Within r2SCAN, Rh5Hf4Ca [P4/mmm, No. 123] is found to have a wavelength (dip in reflectance) of 450 nm and a reflectance (dip in reflectance) of 33 %.
In3Zn [R-3m, No. 166] was studied in r2SCAN, where its states at the Fermi level equals 0.37 per eV per atom.
Within r2SCAN, TlPO3 [P-421c, No. 114] is found to have a formation energy of -2.0 eV/atom.
Ir2Ta [Cmmm, No. 65] was studied in r2SCAN, where its reflectance (450 nm) equals 57 %, its reflectance (550 nm) equals 57 %, its reflectance (633 nm) equals 56 % and its reflectance (650 nm) equals 56 %.